free pair of neutral molybdenum and cesium atoms, state: lowest found, energy reference: free atoms by scalar-relativistic PBE0 (remark: not checked against measurements) → energy relative to the separated atoms at R = 0.35 Å 8724.1 eV, energy relative to the separated atoms at R = 0.4 Å 6010.3 eV, energy relative to the separated atoms at R = 0.45 Å 4333.6 eV, energy relative to the separated atoms at R = 0.5 Å 3222.5 eV, energy relative to the separated atoms at R = 0.6 Å 1846.7 eV, energy relative to the separated atoms at R = 0.7 Å 1072.3 eV
an isolated pair of neutral Al and Fe atoms, lowest electronic state found, relative to the separate atoms by scalar-relativistic Hartree-Fock (remark: not checked against measurements) → energy relative to the separated atoms at R = 0.15 Å 11434.3 eV, energy relative to the separated atoms at R = 0.2 Å 6533.3 eV, energy relative to the separated atoms at R = 0.25 Å 4161.6 eV, energy relative to the separated atoms at R = 0.3 Å 2767.3 eV, energy relative to the separated atoms at R = 0.35 Å 1863.5 eV, energy relative to the separated atoms at R = 0.4 Å 1296.1 eV
an isolated pair of neutral Xe and Pb atoms, lowest electronic state found, relative to the separate atoms by scalar-relativistic ωB97M-V (remark: not checked against measurements) → energy relative to the separated atoms at R = 0.4 Å 9333.3 eV, energy relative to the separated atoms at R = 0.45 Å 6570.9 eV, energy relative to the separated atoms at R = 0.5 Å 4788.7 eV, energy relative to the separated atoms at R = 0.6 Å 2693.4 eV, energy relative to the separated atoms at R = 0.7 Å 1576.7 eV, energy relative to the separated atoms at R = 0.8 Å 972.0 eV
free pair of neutral potassium and rhodium atoms, state: lowest found, energy reference: free atoms by scalar-relativistic MP2 (remark: not checked against measurements) → energy relative to the separated atoms at R = 0.35 Å 4110.5 eV, energy relative to the separated atoms at R = 0.4 Å 2855.9 eV, energy relative to the separated atoms at R = 0.45 Å 2052.5 eV, energy relative to the separated atoms at R = 0.5 Å 1514.8 eV, energy relative to the separated atoms at R = 0.6 Å 875.4 eV, energy relative to the separated atoms at R = 0.7 Å 522.2 eV
free pair of neutral copper and xenon atoms, state: lowest found, energy reference: free atoms by scalar-relativistic Hartree-Fock (remark: not checked against measurements) → energy relative to the separated atoms at R = 0.3 Å 9476.0 eV, energy relative to the separated atoms at R = 0.35 Å 6375.4 eV, energy relative to the separated atoms at R = 0.4 Å 4489.5 eV, energy relative to the separated atoms at R = 0.45 Å 3175.3 eV, energy relative to the separated atoms at R = 0.5 Å 2267.0 eV, energy relative to the separated atoms at R = 0.6 Å 1246.5 eV
free pair of neutral rhenium and platinum atoms, state: lowest found, energy reference: free atoms by scalar-relativistic PBE0 (remark: not checked against measurements; lacks spin-orbit coupling, which matters here) → energy relative to the separated atoms at R = 1.8 Å 2.739 eV, energy relative to the separated atoms at R = 2 Å -1.791 eV, energy relative to the separated atoms at R = 2.2 Å -3.107 eV
free pair of neutral beryllium and nickel atoms, state: lowest found, energy reference: free atoms by scalar-relativistic Hartree-Fock (remark: not checked against measurements) → energy relative to the separated atoms at R = 0.8 Å 48.04 eV, energy relative to the separated atoms at R = 0.9 Å 29.77 eV, energy relative to the separated atoms at R = 1 Å 19.51 eV, energy relative to the separated atoms at R = 1.1 Å 13.59 eV, energy relative to the separated atoms at R = 1.2 Å 10.01 eV, energy relative to the separated atoms at R = 1.3 Å 7.192 eV
an isolated pair of neutral V and Rh atoms, lowest electronic state found, relative to the separate atoms by scalar-relativistic MP2 (remark: not checked against measurements; less sure, as one determinant describes the pair poorly; far from CCSD(T), as second order isn't enough) → energy relative to the separated atoms at R = 1.4 Å 5.103 eV, energy relative to the separated atoms at R = 1.5 Å -0.527 eV, energy relative to the separated atoms at R = 1.6 Å -2.942 eV, energy relative to the separated atoms at R = 1.8 Å -4.897 eV
free pair of neutral magnesium and chlorine atoms, state: lowest found, energy reference: free atoms by scalar-relativistic r2SCAN (remark: not checked against measurements) → energy relative to the separated atoms at R = 0.9 Å 80.99 eV, energy relative to the separated atoms at R = 1 Å 56.22 eV, energy relative to the separated atoms at R = 1.1 Å 39.27 eV, energy relative to the separated atoms at R = 1.2 Å 26.67 eV, energy relative to the separated atoms at R = 1.3 Å 17.12 eV, energy relative to the separated atoms at R = 1.4 Å 10.11 eV
free pair of neutral zirconium and niobium atoms, state: lowest found, energy reference: free atoms by scalar-relativistic CCSD(T) (remark: not checked against measurements) → energy relative to the separated atoms at R = 0.5 Å 2427.1 eV, energy relative to the separated atoms at R = 0.6 Å 1343.7 eV, energy relative to the separated atoms at R = 0.7 Å 807.0 eV, energy relative to the separated atoms at R = 0.8 Å 500.3 eV, energy relative to the separated atoms at R = 0.9 Å 309.7 eV, energy relative to the separated atoms at R = 1 Å 191.7 eV
free pair of neutral boron and indium atoms, state: lowest found, energy reference: free atoms by scalar-relativistic PBE0 (remark: not checked against measurements) → energy relative to the separated atoms at R = 1.5 Å 4.449 eV, energy relative to the separated atoms at R = 1.6 Å 2.158 eV, energy relative to the separated atoms at R = 1.8 Å -0.434 eV, energy relative to the separated atoms at R = 2 Å -1.458 eV
free pair of neutral zinc and tellurium atoms, state: lowest found, energy reference: free atoms by scalar-relativistic PBE0 (remark: not checked against measurements) → energy relative to the separated atoms at R = 0.7 Å 735.4 eV, energy relative to the separated atoms at R = 0.8 Å 449.0 eV, energy relative to the separated atoms at R = 0.9 Å 272.8 eV, energy relative to the separated atoms at R = 1 Å 166.3 eV, energy relative to the separated atoms at R = 1.1 Å 103.0 eV, energy relative to the separated atoms at R = 1.2 Å 64.94 eV
free pair of neutral hydrogen and iridium atoms, state: lowest found, energy reference: free atoms by scalar-relativistic CCSD(T) (remark: not checked against measurements) → energy relative to the separated atoms at R = 0.3 Å 512.4 eV, energy relative to the separated atoms at R = 0.35 Å 352.6 eV, energy relative to the separated atoms at R = 0.4 Å 249.7 eV
free pair of neutral sulfur and barium atoms, state: lowest found, energy reference: free atoms by scalar-relativistic r2SCAN (remark: not checked against measurements) → energy relative to the separated atoms at R = 0.6 Å 918.3 eV, energy relative to the separated atoms at R = 0.7 Å 554.0 eV, energy relative to the separated atoms at R = 0.8 Å 356.8 eV, energy relative to the separated atoms at R = 0.9 Å 242.8 eV, energy relative to the separated atoms at R = 1 Å 166.3 eV, energy relative to the separated atoms at R = 1.1 Å 114.2 eV
free pair of neutral neon and zinc atoms, state: lowest found, energy reference: free atoms by scalar-relativistic ωB97M-V (remark: not checked against measurements) → energy relative to the separated atoms at R = 1.6 Å 3.533 eV, energy relative to the separated atoms at R = 1.8 Å 1.794 eV, energy relative to the separated atoms at R = 2 Å 0.962 eV, energy relative to the separated atoms at R = 2.2 Å 0.525 eV, energy relative to the separated atoms at R = 2.4 Å 0.284 eV, energy relative to the separated atoms at R = 2.6 Å 0.148 eV
single gas-phase pair of neutral Mn atoms, state: lowest found, energy reference: free atoms by scalar-relativistic ωB97M-V (remark: not checked against measurements) → energy relative to the separated atoms at R = 0.5 Å 1075.5 eV, energy relative to the separated atoms at R = 0.6 Å 538.0 eV, energy relative to the separated atoms at R = 0.7 Å 286.4 eV, energy relative to the separated atoms at R = 0.8 Å 162.0 eV, energy relative to the separated atoms at R = 0.9 Å 93.98 eV, energy relative to the separated atoms at R = 1 Å 54.75 eV
an isolated pair of neutral Li and Sr atoms, lowest electronic state found, relative to the separate atoms by scalar-relativistic r2SCAN (remark: not checked against measurements) → energy relative to the separated atoms at R = 2.4 Å 0.766 eV, energy relative to the separated atoms at R = 2.6 Å 0.435 eV, energy relative to the separated atoms at R = 2.8 Å 0.089 eV, energy relative to the separated atoms at R = 3 Å -0.179 eV
free pair of neutral boron and krypton atoms, state: lowest found, energy reference: free atoms by scalar-relativistic CCSD(T) (remark: not checked against measurements) → energy relative to the separated atoms at R = 0.125 Å 8573.2 eV, energy relative to the separated atoms at R = 0.15 Å 6186.0 eV, energy relative to the separated atoms at R = 0.2 Å 3551.8 eV, energy relative to the separated atoms at R = 0.25 Å 2268.3 eV, energy relative to the separated atoms at R = 0.3 Å 1563.2 eV, energy relative to the separated atoms at R = 0.35 Å 1106.8 eV
an isolated pair of neutral F and Ba atoms, lowest electronic state found, relative to the separate atoms by scalar-relativistic CCSD(T) (remark: not checked against measurements) → energy relative to the separated atoms at R = 1.2 Å 25.07 eV, energy relative to the separated atoms at R = 1.3 Å 13.87 eV, energy relative to the separated atoms at R = 1.4 Å 6.821 eV, energy relative to the separated atoms at R = 1.5 Å 2.225 eV, energy relative to the separated atoms at R = 1.6 Å -0.848 eV, energy relative to the separated atoms at R = 1.8 Å -4.248 eV
free pair of neutral selenium and mercury atoms, state: lowest found, energy reference: free atoms by scalar-relativistic CCSD(T) (remark: not checked against measurements) → energy relative to the separated atoms at R = 1.8 Å 5.289 eV, energy relative to the separated atoms at R = 2 Å 1.474 eV, energy relative to the separated atoms at R = 2.2 Å 0.142 eV, energy relative to the separated atoms at R = 2.4 Å -0.115 eV
free pair of neutral boron and chlorine atoms, state: lowest found, energy reference: free atoms by scalar-relativistic LDA (remark: not checked against measurements) → energy relative to the separated atoms at R = 0.3 Å 917.6 eV, energy relative to the separated atoms at R = 0.35 Å 637.4 eV, energy relative to the separated atoms at R = 0.4 Å 454.2 eV, energy relative to the separated atoms at R = 0.45 Å 332.4 eV, energy relative to the separated atoms at R = 0.5 Å 250.0 eV, energy relative to the separated atoms at R = 0.6 Å 152.6 eV
an isolated pair of neutral W and Au atoms, lowest electronic state found, relative to the separate atoms by scalar-relativistic ωB97M-V (remark: not checked against measurements; lacks spin-orbit coupling, which matters here) → energy relative to the separated atoms at R = 1.1 Å 192.9 eV, energy relative to the separated atoms at R = 1.2 Å 121.0 eV, energy relative to the separated atoms at R = 1.3 Å 76.66 eV, energy relative to the separated atoms at R = 1.4 Å 48.81 eV, energy relative to the separated atoms at R = 1.5 Å 30.98 eV, energy relative to the separated atoms at R = 1.6 Å 19.43 eV
free pair of neutral bromine and niobium atoms, state: lowest found, energy reference: free atoms by scalar-relativistic r2SCAN (remark: not checked against measurements) → energy relative to the separated atoms at R = 0.7 Å 688.1 eV, energy relative to the separated atoms at R = 0.8 Å 428.5 eV, energy relative to the separated atoms at R = 0.9 Å 276.8 eV, energy relative to the separated atoms at R = 1 Å 181.1 eV, energy relative to the separated atoms at R = 1.1 Å 119.3 eV, energy relative to the separated atoms at R = 1.2 Å 78.91 eV
an isolated pair of neutral N and Sb atoms, lowest electronic state found, relative to the separate atoms by scalar-relativistic LDA (remark: not checked against measurements) → energy relative to the separated atoms at R = 1.6 Å -3.888 eV, energy relative to the separated atoms at R = 1.8 Å -5.195 eV
free pair of neutral chlorine and chromium atoms, state: lowest found, energy reference: free atoms by scalar-relativistic Hartree-Fock (remark: not checked against measurements) → energy relative to the separated atoms at R = 1.8 Å -0.140 eV, energy relative to the separated atoms at R = 2 Å -2.166 eV
an isolated pair of neutral K and Nb atoms, lowest electronic state found, relative to the separate atoms by scalar-relativistic r2SCAN (remark: not checked against measurements) → energy relative to the separated atoms at R = 0.6 Å 817.7 eV, energy relative to the separated atoms at R = 0.7 Å 503.4 eV, energy relative to the separated atoms at R = 0.8 Å 316.7 eV, energy relative to the separated atoms at R = 0.9 Å 198.6 eV, energy relative to the separated atoms at R = 1 Å 128.5 eV, energy relative to the separated atoms at R = 1.1 Å 85.45 eV
an isolated pair of neutral Li and F atoms, lowest electronic state found, relative to the separate atoms by scalar-relativistic CCSD(T) (remark: not checked against measurements) → energy relative to the separated atoms at R = 0.9 Å 8.457 eV, energy relative to the separated atoms at R = 1 Å 2.185 eV, energy relative to the separated atoms at R = 1.1 Å -1.582 eV, energy relative to the separated atoms at R = 1.2 Å -3.775 eV
free pair of neutral helium and platinum atoms, state: lowest found, energy reference: free atoms by scalar-relativistic Hartree-Fock (remark: not checked against measurements; lacks spin-orbit coupling, which matters here) → energy relative to the separated atoms at R = 1.2 Å 6.527 eV, energy relative to the separated atoms at R = 1.3 Å 4.197 eV, energy relative to the separated atoms at R = 1.4 Å 2.866 eV, energy relative to the separated atoms at R = 1.5 Å 2.053 eV, energy relative to the separated atoms at R = 1.6 Å 1.540 eV, energy relative to the separated atoms at R = 1.8 Å 0.838 eV
free pair of neutral iron and krypton atoms, state: lowest found, energy reference: free atoms by scalar-relativistic r2SCAN (remark: not checked against measurements) → energy relative to the separated atoms at R = 0.25 Å 9663.8 eV, energy relative to the separated atoms at R = 0.3 Å 6379.9 eV, energy relative to the separated atoms at R = 0.35 Å 4281.2 eV, energy relative to the separated atoms at R = 0.4 Å 2922.8 eV, energy relative to the separated atoms at R = 0.45 Å 2074.6 eV, energy relative to the separated atoms at R = 0.5 Å 1522.9 eV
free pair of neutral krypton and thallium atoms, state: lowest found, energy reference: free atoms by scalar-relativistic PBE0 (remark: not checked against measurements; lacks spin-orbit coupling, which matters here) → energy relative to the separated atoms at R = 1.1 Å 169.4 eV, energy relative to the separated atoms at R = 1.2 Å 112.6 eV, energy relative to the separated atoms at R = 1.3 Å 76.29 eV, energy relative to the separated atoms at R = 1.4 Å 52.46 eV, energy relative to the separated atoms at R = 1.5 Å 36.46 eV, energy relative to the separated atoms at R = 1.6 Å 25.55 eV
free pair of neutral nitrogen and gold atoms, state: lowest found, energy reference: free atoms by scalar-relativistic PBE0 (remark: not checked against measurements) → energy relative to the separated atoms at R = 1.1 Å 30.52 eV, energy relative to the separated atoms at R = 1.2 Å 17.01 eV, energy relative to the separated atoms at R = 1.3 Å 8.738 eV, energy relative to the separated atoms at R = 1.4 Å 3.774 eV, energy relative to the separated atoms at R = 1.5 Å 0.888 eV, energy relative to the separated atoms at R = 1.6 Å -0.707 eV
free pair of neutral calcium and rubidium atoms, state: lowest found, energy reference: free atoms by scalar-relativistic LDA (remark: not checked against measurements) → energy relative to the separated atoms at R = 3.25 Å 0.165 eV, energy relative to the separated atoms at R = 3.5 Å -0.089 eV, energy relative to the separated atoms at R = 3.75 Å -0.229 eV